DFT results

Zr4NbN5 (No. 166) was studied in r2SCAN, where its mass per unit volume equals 7.439 g/cm3, its average distance from each atom to its closest neighbor equals 2.268 Å, its lattice constant a equals 3.220 Å, its c lattice constant equals 39.36 Å and its mean distance between the niobium site and the 6 closest atoms equals 2.242 Å.
Within r2SCAN, MnVO4 (No. 31) is found to have a magnetization M of 0.67 μ_B/atom.
Within PBE, SnGe (F-43m) is found to have a mean atomic volume of 30.1 Å³ per atom.
GaAlO3 (No. 155) was studied in MACE-MPA-0 (machine-learned potential), where its mean atomic volume equals 9.3 Å³ per atom.
A 2D slab of As4P3Br3 (ε_xx = +2.4%, other strain components zero, x ∥ shortest lattice vector) was studied in PBEsol, where its calculated direct gap E_g,dir equals 0.720 eV.
AgIn (No. 166) was studied in PBE (remark: doubtful), where its Fermi velocity averaged over the Fermi surface equals 12.11 10⁵ m/s.
A 2D slab of W2MoS6 was studied in r2SCAN, where its electron affinity χ equals 3.97 eV.
Within SCAN, CaB2PtO6 (No. 148) (+1.5% (10-10) biaxial strain, out-of-plane dimension fixed) is found to have a strain energy E_s of 4.497 meV/atom and a mean in-plane normal stress in the tension-positive convention of 4.550 GPa.